According to DFT-PBEsol, a neutral native oxygen interstitial in hafnium zirconate (HfZrO4) (space group P-4m2, #115) (48-atom host supercell) has a calculated maximum gap around the Fermi energy of 4.207 eV and a calculated energy gap between occupied and unoccupied states of 4.207 eV.
At the DFT (r2SCAN) level, a substitutional hafnium impurity at the indium site (site 2 of 2) in In2GaSb3 (space group P3m1, #156) (1 of 8 replaced) shows an a of 4.538 Å, a unit cell dimension c of 11.17 Å, a mean dopant–neighbour distance over the 4 closest atoms of 2.786 Å and a relative change in volume per atom of -0.110 %.
At the PBE+D3(BJ) level, HfSnS2Se2 (space group Pm, #6) shows a lowest Γ-point phonon frequency excluding acoustic modes (imaginary reported as negative) of 50.99 cm-1.
At the DFT-PBE level, neutral interstitial copper in NbSSe (space group P3m1, #156) (36-atom host supercell) (remark: doubtful) shows a mean density of states in a window of roughly ±0.4 eV centred on EF of 0.663 states/eV per atom.
According to WC, rutile tin(IV) oxide (space group P4_2/mnm, #136) (remark: doubtful: it includes the strain energy of another functional's geometry) has a ΔEf of -1.75 eV/atom. Experimentally, it has a formation enthalpy of -138.8 kcal/mol, or -2.006 eV/atom (rutile).
According to PBE0@PBE, the (010) facet of lanthanum orthotantalate (LaTaO4) (space group C2/c, #15) (17.1 Å slab) has an electron affinity χ of 2.01 eV.
At the SevenNet-0 (machine-learned potential) level, Pb substituting for Li (next to 2 Br and 4 Cl) in Li2ClBr (space group P4/mmm) (1 in 16) (remark: doubtful: it relaxed to a cell whose proportions differ from the given one's by over 8%) shows a substitution energy of 2.29 eV.
At the MACE-MPA-0+D3(BJ) (machine-learned potential) level, the Ga5P3As2 (100) surface (space group I-4m2, #119) (5.9 Å slab) shows a surface energy per unit area of 0.93 J m-2.